We ran LAK on oxygen interstitial in an amorphous HfO$_{2}$ capacitor stack with TiN(001) electrodes and 5.2 additional O atoms per nm² (distance 9.4 Å to the electrode's outermost atomic plane, interface 2, in the a-HfO$_{2}$ layer, 8.6×10¹³ cm⁻²) (remark: one site in one model) and found that its charge state q(E$_{F}$ = E$_{F}$,electrode) is -2 e, its electrons donated by the defect to the electrode (Bader) is -0.64 and its charge state of the O atom by Bader charge partitioning is -1.36 e.